{"compound": "CsCoS2", "space_group": "R3m", "method": "PBEsol", "electron effective mass [mₑ]": 0.52}
{"compound": "C9H8BrNS", "space_group": "P-1", "method": "LDA", "remark": "doubtful", "electron effective mass [mₑ]": 3.69}
{"compound": "Mg7SnO8", "space_group": "R-3m", "method": "mBJ", "remark": "doubtful: the gap is so narrow that the bands may be inverted", "electron effective mass [mₑ]": 0.50}
{"compound": "NaAs3O4I2", "space_group": "Amm2", "system": "under an applied pressure of 2 GPa", "method": "PBEsol", "electron effective mass [mₑ]": 0.26}
{"compound": "AgC6F5", "space_group": "Cmcm", "system": "under +2.25% shear between [001] and [100]", "method": "r2SCAN+D3(BJ)", "electron effective mass [mₑ]": 1.41}
{"compound": "Ba2SrMoO6", "space_group": "Fm-3m", "method": "r²SCAN", "electron effective mass [mₑ]": 0.84}
{"compound": "Sr3Al3Ge2TaO14", "space_group": "P321", "method": "HSE06", "electron effective mass [mₑ]": 0.46}
{"compound": "PbBiAsS5", "space_group": "P-1", "method": "r²SCAN", "electron effective mass [mₑ]": 1.14}
{"compound": "B2 SrO", "lab value": "SrO (Fm-3m): electron mass 0.77 m_e (polaron, Hall mobility)", "method": "TASK", "electron effective mass [mₑ]": 0.54}
{"compound": "C7H5Br2NO2", "space_group": "P-1", "method": "r2SCAN+D3(BJ)", "remark": "doubtful", "electron effective mass [mₑ]": 5.61}
{"compound": "InN", "space_group": "P42/mnm", "lab value": "InN (wurtzite, P63mc): electron mass 0.07 m_e", "method": "HSE06", "electron effective mass [mₑ]": 0.08}
{"compound": "InGa2B2P5", "space_group": "R3m", "method": "r²SCAN", "remark": "doubtful", "electron effective mass [mₑ]": 0.32}
{"compound": "Si2H2Cl4", "space_group": "P21/c", "system": "at the lattice parameters of Ge2H2Cl4", "method": "HSE06", "electron effective mass [mₑ]": 1.62}
{"compound": "SiSe2", "space_group": "I4/mcm", "method": "rev-vdW-DF2", "electron effective mass [mₑ]": 0.53}
{"compound": "TiVF6", "space_group": "I4/mmm", "method": "r²SCAN", "remark": "doubtful", "electron effective mass [mₑ]": 1.56}
{"compound": "CrTeBr", "space_group": "C2/m", "method": "rVV10", "electron effective mass [mₑ]": 0.56}
{"compound": "Sr3As2", "space_group": "P-3m1", "method": "r²SCAN", "remark": "doubtful: it relaxed to a cell whose proportions differ from the given one's by over 8%", "electron effective mass [mₑ]": 0.65}
{"compound": "InB4N5", "space_group": "I-4", "method": "r²SCAN", "electron effective mass [mₑ]": 0.61}
{"compound": "ordered Al0.8Ga0.2P", "space_group": "I-4", "method": "r²SCAN", "remark": "doubtful", "electron effective mass [mₑ]": 0.33}
{"compound": "Ba6MoWO12", "space_group": "R-3", "system": "ε_biax = +2% in the (10-10) plane, all other strains zero", "method": "PBEsol", "remark": "doubtful", "electron effective mass [mₑ]": 1.69}
{"compound": "ordered SnSe0.5Te0.5", "space_group": "Pmn21", "system": "under uniaxial strain of +1.6% in the [100] direction", "method": "rev-vdW-DF2", "electron effective mass [mₑ]": 0.20}
{"compound": "Zn6Hg2S6TeSe", "space_group": "Imm2", "system": "ε_biax = +1.6% in the (001) plane, all other strains zero", "method": "PBEsol", "electron effective mass [mₑ]": 0.08}
{"compound": "NaSbO3", "space_group": "Cmcm", "method": "r²SCAN", "electron effective mass [mₑ]": 0.44}
{"compound": "CsNa2TaSe3O", "space_group": "Cm", "method": "PBEsol", "electron effective mass [mₑ]": 1.41}